Computed values

Calculations on Al5InGa2P2As6 (Cm) with r2SCAN yield a hole eff. mass (directional harmonic avg.) of 0.260 mₑ and a mixing enthalpy with respect to P3m1 In3GaPAs3 and P3m1 Al3GaPAs3 of 1.944 meV atom⁻¹.
With SevenNet-0 (machine-learned potential), we obtain for BaAuO2 (#166) (remark: doubtful: it relaxed to a cell whose proportions differ from the given one's by over 8%) a GH of 7.28 GPa, an E_Hill of 20.56 GPa, an elastic stiffness c11 of 43.04 GPa, an elastic stiffness c12 of 27.37 GPa, an elastic stiffness c13 of 31.32 GPa and an elastic stiffness c33 of 111.1 GPa.
With r2SCAN, we obtain for As substituting for Se (next to 3 Cd and 1 Zn) in Cd2ZnSe3 (P31m) (1 in 18) an a-axis length of 7.279 Å, a lattice parameter c of 6.968 Å, a mean dopant–neighbour distance over the 4 closest atoms of 2.543 Å and a relative variation of the volume per atom of -0.126 %.
Calculations on CdZn4Te5 (#82) with r2SCAN yield a formation energy per atom of -0.56 eV per atom.
Calculations on the (101) palladium sulfide surface (#131) (12.1 Å thick) with r2SCAN yield a surface energy γ of 0.73 J/m².
Calculations on HfZrTa4Al2C8 (#1) with MACE-MPA-0 (machine-learned potential) yield a K0 of 285 GPa.
With PBEsol, we obtain for the (110) ZrNb3C2N2 surface (#123) (11.1 Å thick) (remark: doubtful) a density of states within about 0.2 eV of the Fermi energy of 0.347 states/eV per atom.
Calculations on a neutral vacancy on the Co sublattice (site 3 of 3) in CrCo7 (#187) (Co-rich environment, 24 atoms per supercell) with PBEsol (remark: doubtful) yield an E_f of 2.22 eV.
Calculations on a nanosheet of CoFCl (#11) (1-layer slab) with rVV10 yield a net magnetization of 1.00 μB per atom.
Calculations on Y3Sc5C2N2S4 (#8) with PET-OMat-S (machine-learned potential) yield a mean atomic volume of 16.2 Å³ per atom.
Calculations on the (100) Sc2RuZn4 surface (#129) (16.7 Å thick) with TM yield a vacuum work function of 4.10 eV.
With r2SCAN+rVV10, we obtain for a Nb substitutional on Hf in Sr2HfSnO6 (#14) (1 out of 4) a ΔE_sub of 3.47 eV.